First-principles data

| crystal | symmetry | method | n(Sc 3d) per atom summed over filled states | centroid of the occupied Sc 3d PDOS (E$_{F}$ = 0) [eV] | n(Ni 3d) per atom summed over filled states | centroid of the occupied Ni 3d PDOS (E$_{F}$ = 0) [eV] |
|---|---|---|---|---|---|---|
| Ni$_{8}$MgSc$_{3}$ | R3m | r2SCAN meta-GGA | 2.0 | -2.35 | 8.9 | -2.03 |